Relaxed structures from a DFT study of SiH2Cl adsorbed on Si-terminated tetragonal MoSi2(112) precovered with 5.6 I per nm²

They can include metastable forms and reference structures, such as a clean host or a free molecule. Learned potentials proposed many of the starting structures, and made any amorphous part.

A slab (ClH2I7Mo24Si61), relaxed in rev-vdW-DF2 with the first 48 atoms held:
95
Lattice="12.8556 0 0 -3.222 9.6417 0 0 0 25" pbc="T T F"
Si 3.178 3.18 6
Si 9.606 3.18 6
Si -0.039 6.394 6
Si 6.389 6.394 6
Si 3.172 9.608 6
Si 9.6 9.608 6
Si 5.609 2.397 6.673
Si 12.036 2.397 6.673
Si 2.392 5.611 6.673
Si 8.82 5.611 6.673
Si -0.825 8.825 6.673
Si 5.603 8.825 6.673
Mo 1.581 1.583 7.321
Mo 8.009 1.583 7.321
Mo 4.793 4.797 7.321
Mo 11.22 4.797 7.321
Mo 1.576 8.011 7.321
Mo 8.004 8.011 7.321
Si 3.982 0.769 7.968
Si 10.41 0.769 7.968
Si 0.765 3.983 7.968
Si 7.193 3.983 7.968
Si 3.977 7.197 7.968
Si 10.404 7.197 7.968
Si 3.196 3.199 8.641
Si 9.624 3.199 8.641
Si -0.02 6.413 8.641
Si 6.407 6.413 8.641
Si 3.191 9.627 8.641
Si 9.619 9.627 8.641
Mo 5.597 2.385 9.289
Mo 12.024 2.385 9.289
Mo 2.38 5.599 9.289
Mo 8.808 5.599 9.289
Mo -0.836 8.813 9.289
Mo 5.591 8.813 9.289
Si 1.57 1.571 9.937
Si 7.997 1.571 9.937
Si 4.781 4.785 9.937
Si 11.209 4.785 9.937
Si 1.564 7.999 9.937
Si 7.992 7.999 9.937
Si 4 0.787 10.609
Si 10.428 0.787 10.609
Si 0.784 4.001 10.609
Si 7.212 4.001 10.609
Si 3.995 7.215 10.609
Si 10.423 7.215 10.609
Mo 3.175 9.625 11.244
Mo 3.196 3.168 11.251
Mo 9.617 3.173 11.275
Mo -0.011 6.418 11.251
Mo 6.405 6.403 11.27
Mo 9.605 9.631 11.278
Si 5.559 8.842 11.844
Si 5.545 2.441 11.857
Si 12.049 2.399 11.86
Si 2.414 5.605 11.859
Si 8.82 5.613 11.875
Si -0.82 8.82 11.899
Si 8.165 1.532 12.619
Si 1.601 8.033 12.606
Si 1.598 1.561 12.692
Si -1.6 4.792 12.726
Si 8.043 8.002 12.738
Si 4.797 4.776 12.78
Mo 0.809 4.012 13.085
Mo 10.442 7.205 13.112
Mo 7.266 4.035 13.214
Mo 3.99 7.216 13.155
Mo 4 0.729 13.288
Mo 10.489 0.81 13.267
Si 9.699 3.181 13.841
Si 3.127 3.28 13.83
Si 0.006 6.321 13.83
Si 6.457 6.294 13.833
Si -3.147 9.555 13.889
Si 6.269 1.689 13.994
Si 5.854 8.508 14.246
Si -0.458 2.316 14.439
Si 9.184 5.51 14.47
Si 2.499 5.586 14.494
Si -0.628 8.553 14.537
Si 2.909 9.057 14.503
I 3.262 1.762 15.914
I 6.648 3.297 15.946
I 9.897 0.225 16.162
I -0.687 2.913 16.883
Si -0.874 8.212 16.878
I 2.602 5.339 16.999
I 8.957 5.723 16.972
I 2.947 9.118 17.044
H -0.957 6.731 17.062
Cl -2.662 9.081 17.515
H 0.15 8.78 17.788

A slab (ClH2I7Mo24Si61), relaxed in rev-vdW-DF2 with the first 48 atoms held:
95
Lattice="12.8556 0 0 -3.222 9.6417 0 0 0 25" pbc="T T F"
Si 3.178 3.18 6
Si 9.606 3.18 6
Si -0.039 6.394 6
Si 6.389 6.394 6
Si 3.172 9.608 6
Si 9.6 9.608 6
Si 5.609 2.397 6.673
Si 12.036 2.397 6.673
Si 2.392 5.611 6.673
Si 8.82 5.611 6.673
Si -0.825 8.825 6.673
Si 5.603 8.825 6.673
Mo 1.581 1.583 7.321
Mo 8.009 1.583 7.321
Mo 4.793 4.797 7.321
Mo 11.22 4.797 7.321
Mo 1.576 8.011 7.321
Mo 8.004 8.011 7.321
Si 3.982 0.769 7.968
Si 10.41 0.769 7.968
Si 0.765 3.983 7.968
Si 7.193 3.983 7.968
Si 3.977 7.197 7.968
Si 10.404 7.197 7.968
Si 3.196 3.199 8.641
Si 9.624 3.199 8.641
Si -0.02 6.413 8.641
Si 6.407 6.413 8.641
Si 3.191 9.627 8.641
Si 9.619 9.627 8.641
Mo 5.597 2.385 9.289
Mo 12.024 2.385 9.289
Mo 2.38 5.599 9.289
Mo 8.808 5.599 9.289
Mo -0.836 8.813 9.289
Mo 5.591 8.813 9.289
Si 1.57 1.571 9.937
Si 7.997 1.571 9.937
Si 4.781 4.785 9.937
Si 11.209 4.785 9.937
Si 1.564 7.999 9.937
Si 7.992 7.999 9.937
Si 4 0.787 10.609
Si 10.428 0.787 10.609
Si 0.784 4.001 10.609
Si 7.212 4.001 10.609
Si 3.995 7.215 10.609
Si 10.423 7.215 10.609
Mo 9.63 9.624 11.248
Mo 3.2 3.176 11.272
Mo 9.606 3.19 11.254
Mo -0.01 6.416 11.252
Mo 6.407 6.395 11.263
Mo 3.174 9.631 11.251
Si 5.541 2.45 11.863
Si 12.053 2.393 11.856
Si 2.413 5.613 11.87
Si 8.815 5.609 11.872
Si -0.829 8.826 11.876
Si 5.587 8.82 11.904
Si 8.158 1.532 12.587
Si 1.606 8.041 12.604
Si 1.584 1.558 12.715
Si 11.226 4.772 12.743
Si 8.017 8.006 12.747
Si 4.822 4.811 12.785
Mo 10.482 0.787 13.128
Mo 0.78 4.005 13.095
Mo 10.443 7.202 13.107
Mo 7.27 4.053 13.236
Mo 4 7.228 13.16
Mo 4.003 0.715 13.283
Si 9.69 3.101 13.846
Si 3.087 3.385 13.828
Si 0 6.332 13.817
Si 6.434 6.395 13.84
Si 9.634 9.539 13.857
Si 6.285 1.722 13.995
Si -0.575 2.287 14.451
Si 9.236 5.465 14.468
Si 2.377 5.707 14.508
Si -0.711 8.586 14.491
Si 5.836 8.7 14.488
Si 2.942 9.088 14.491
I 3.355 1.873 15.839
I 6.715 3.336 15.972
Cl 8.317 8.543 16.839
Si 6.23 8.786 16.82
I -0.506 2.43 16.943
I 9.576 5.214 16.948
I 2.467 5.387 16.998
I -0.868 8.298 16.991
I 2.931 9.19 17.045
H 9.213 0.481 17.428
H 5.716 7.648 17.634

A slab (ClH2I7Mo24Si61), relaxed in rev-vdW-DF2 with the first 48 atoms held:
95
Lattice="12.8556 0 0 -3.222 9.6417 0 0 0 25" pbc="T T F"
Si 3.178 3.18 6
Si 9.606 3.18 6
Si -0.039 6.394 6
Si 6.389 6.394 6
Si 3.172 9.608 6
Si 9.6 9.608 6
Si 5.609 2.397 6.673
Si 12.036 2.397 6.673
Si 2.392 5.611 6.673
Si 8.82 5.611 6.673
Si -0.825 8.825 6.673
Si 5.603 8.825 6.673
Mo 1.581 1.583 7.321
Mo 8.009 1.583 7.321
Mo 4.793 4.797 7.321
Mo 11.22 4.797 7.321
Mo 1.576 8.011 7.321
Mo 8.004 8.011 7.321
Si 3.982 0.769 7.968
Si 10.41 0.769 7.968
Si 0.765 3.983 7.968
Si 7.193 3.983 7.968
Si 3.977 7.197 7.968
Si 10.404 7.197 7.968
Si 3.196 3.199 8.641
Si 9.624 3.199 8.641
Si -0.02 6.413 8.641
Si 6.407 6.413 8.641
Si 3.191 9.627 8.641
Si 9.619 9.627 8.641
Mo 5.597 2.385 9.289
Mo 12.024 2.385 9.289
Mo 2.38 5.599 9.289
Mo 8.808 5.599 9.289
Mo -0.836 8.813 9.289
Mo 5.591 8.813 9.289
Si 1.57 1.571 9.937
Si 7.997 1.571 9.937
Si 4.781 4.785 9.937
Si 11.209 4.785 9.937
Si 1.564 7.999 9.937
Si 7.992 7.999 9.937
Si 4 0.787 10.609
Si 10.428 0.787 10.609
Si 0.784 4.001 10.609
Si 7.212 4.001 10.609
Si 3.995 7.215 10.609
Si 10.423 7.215 10.609
Mo 9.62 3.189 11.239
Mo 3.191 9.639 11.248
Mo 9.607 9.62 11.237
Mo 3.18 3.203 11.269
Mo -0.02 6.376 11.255
Mo 6.418 6.396 11.289
Si 2.389 5.624 11.845
Si 5.618 2.4 11.871
Si 12.001 2.373 11.89
Si 8.777 5.631 11.9
Si -0.845 8.837 11.87
Si 5.608 8.841 11.866
Si 8.033 1.626 12.626
Si -1.508 4.743 12.581
Si 1.582 1.532 12.719
Si 4.834 4.79 12.716
Si 8.082 8.071 12.718
Si 1.554 7.987 12.775
Mo 4.01 0.785 13.117
Mo -2.37 7.225 13.14
Mo 3.981 7.24 13.085
Mo 10.402 0.81 13.152
Mo 7.224 3.951 13.238
Mo 0.844 4.009 13.292
Si 3.236 3.092 13.836
Si -0.022 6.364 13.835
Si 6.285 6.747 13.802
Si 3.156 9.582 13.813
Si 9.512 5.149 14.16
Si 9.534 9.359 14.284
Si -0.592 2.101 14.35
Si 9.397 2.796 14.402
Si 2.809 5.463 14.373
Si 5.686 2.281 14.492
Si -0.553 8.715 14.474
Si 5.434 9.037 14.533
Si 0.69 3.857 15.816
I 7.056 5.343 15.788
H -0.762 2.291 15.86
H 1.23 2.757 16.669
I 8.851 8.951 16.728
I 9.237 2.637 16.942
Cl -0.793 4.862 16.88
I -0.172 8.591 16.94
I 5.314 2.23 16.976
I 2.706 5.474 16.953
I 4.987 8.573 16.983

A slab (I7Mo24Si60), relaxed in rev-vdW-DF2 with the first 48 atoms held:
91
Lattice="12.8556 0 0 -3.222 9.6417 0 0 0 25" pbc="T T F"
Si 3.178 3.18 6
Si 9.606 3.18 6
Si -0.039 6.394 6
Si 6.389 6.394 6
Si 3.172 9.608 6
Si 9.6 9.608 6
Si 5.609 2.397 6.673
Si 12.036 2.397 6.673
Si 2.392 5.611 6.673
Si 8.82 5.611 6.673
Si -0.825 8.825 6.673
Si 5.603 8.825 6.673
Mo 1.581 1.583 7.321
Mo 8.009 1.583 7.321
Mo 4.793 4.797 7.321
Mo 11.22 4.797 7.321
Mo 1.576 8.011 7.321
Mo 8.004 8.011 7.321
Si 3.982 0.769 7.968
Si 10.41 0.769 7.968
Si 0.765 3.983 7.968
Si 7.193 3.983 7.968
Si 3.977 7.197 7.968
Si 10.404 7.197 7.968
Si 3.196 3.199 8.641
Si 9.624 3.199 8.641
Si -0.02 6.413 8.641
Si 6.407 6.413 8.641
Si 3.191 9.627 8.641
Si 9.619 9.627 8.641
Mo 5.597 2.385 9.289
Mo 12.024 2.385 9.289
Mo 2.38 5.599 9.289
Mo 8.808 5.599 9.289
Mo -0.836 8.813 9.289
Mo 5.591 8.813 9.289
Si 1.57 1.571 9.937
Si 7.997 1.571 9.937
Si 4.781 4.785 9.937
Si 11.209 4.785 9.937
Si 1.564 7.999 9.937
Si 7.992 7.999 9.937
Si 4 0.787 10.609
Si 10.428 0.787 10.609
Si 0.784 4.001 10.609
Si 7.212 4.001 10.609
Si 3.995 7.215 10.609
Si 10.423 7.215 10.609
Mo -0.01 6.414 11.246
Mo 3.173 9.63 11.248
Mo 3.197 3.172 11.27
Mo 9.609 3.189 11.27
Mo 6.407 6.392 11.259
Mo 9.617 9.625 11.255
Si 5.538 2.444 11.859
Si 12.055 2.39 11.856
Si 2.412 5.607 11.865
Si 8.816 5.614 11.861
Si -0.821 8.83 11.87
Si 5.581 8.825 11.857
Si 8.15 1.546 12.593
Si 1.606 8.034 12.613
Si 1.589 1.559 12.725
Si 11.234 4.789 12.735
Si 8.032 7.997 12.748
Si 4.816 4.803 12.787
Mo 0.783 4.002 13.103
Mo -2.408 7.209 13.104
Mo 10.477 0.798 13.174
Mo 7.266 4.054 13.226
Mo 4.008 7.232 13.158
Mo 4.012 0.715 13.295
Si 3.102 3.367 13.843
Si 0.005 6.325 13.814
Si 6.447 6.393 13.839
Si -3.189 9.569 13.85
Si 9.695 3.16 13.856
Si 6.275 1.749 14.007
Si 5.772 8.763 14.312
Si 9.121 5.556 14.44
Si -0.612 2.332 14.473
Si 2.402 5.683 14.503
Si -0.672 8.568 14.489
Si 2.974 9.11 14.483
I 3.334 1.845 15.871
I 6.698 3.365 15.976
I 9.018 5.892 16.931
I 12.06 2.297 16.974
I 2.381 5.378 16.992
I -0.705 8.235 16.992
I 3.359 9.167 17.008
